Mn4CeS8 (space group R-3m, rhombohedral) | r2SCAN meta-GGA | mean atomic volume: 21 Å³/atom
C3H3LiMnO6 (space group P213) | r2SCAN+U+rVV10 | energy separation to the next valence band of the same spin: 0.00 eV
Ir2NiMn (space group I4/mmm, tetragonal) | r2SCAN meta-GGA | CIE L*: 85 | redness (a*): 3 | b* coordinate in CIELAB colour space: 1 | chroma C*: 3
AlRh2Mg2 (space group P4/mbm, tetragonal) | r2SCAN meta-GGA | shortest Rh–Al distance: 2.42 Å | shortest Mg–Rh distance: 2.68 Å
MnScInF6 (space group P312) | r2SCAN+U | 11 component of the elastic stiffness tensor in Voigt notation: 71.5 GPa | 12 component of the elastic stiffness tensor in Voigt notation: 46.5 GPa | 13 component of the elastic stiffness tensor in Voigt notation: 22.9 GPa | 33 component of the elastic stiffness tensor in Voigt notation: 26.5 GPa | 44 component of the elastic stiffness tensor in Voigt notation: 9.3 GPa | 15 component of the elastic stiffness tensor in Voigt notation: -3.4 GPa
Ni3P (space group P42/n) | r2SCAN meta-GGA | resistivity–mean free path product along the worst axis: 27.5 ×10⁻¹⁶ Ω m²
Hf2Fe2Ir2ZnAl (space group P-4m2) | r2SCAN meta-GGA | main component Vzz of the EFG tensor at Fe: -7.22 ×10²¹ V/m² | η of the EFG at Fe: 0.07 | main component Vzz of the EFG tensor at Zn: 0.63 ×10²¹ V/m² | η of the EFG at Zn: 0.00 | absolute value of the nuclear quadrupole coupling constant of zinc: 1.85 MHz | highest Zn NQR frequency: 0.554 MHz
Ba2Mg3Pt2 (space group C2/m) | r2SCAN meta-GGA | unscreened free-carrier plasma energy ħω_p: 3.18 eV | unscreened plasma energy (minimum over polarisation directions): 2.67 eV | lowest bulk plasmon energy: 7.12 eV | plasmonic quality factor −ε1/ε2 at 633 nm: 0.47 | solar absorptance of an opaque sample: 42 % | fraction of daylight transmitted by a 10-nm-thick film: 38 %
MnCd2Tl3Cl9 (space group P-3m1, trigonal) | r2SCAN+U+rVV10 shifted to the HSE06 gap | RI (long-wavelength limit): 1.95 | high-frequency dielectric constant: 3.80 | refractive index at 589 nm: 2.00 | Δn (long-wavelength limit): 0.001 | birefringence Δn at 589 nm: 0.001 | Abbe number: 27
C16H16O2 (space group P21/c) | r2SCAN+rVV10 | hole effective mass at 16° from the a axis: 5.8 m₀ | effective hole mass parallel to b: 8.0 m₀ | mh at 16° to the (001) plane normal: 29 m₀
Zn2PtZr (space group Cmcm, orthorhombic) | r2SCAN meta-GGA | imaginary part of the dielectric constant due to interband transitions at 3 eV: 13 | imaginary part of the dielectric constant due to interband transitions at 5 eV: 8.5
UTl3Ge2Se6 (space group C2/m, monoclinic) | r2SCAN+rVV10 | mean atomic volume: 27 Å³/atom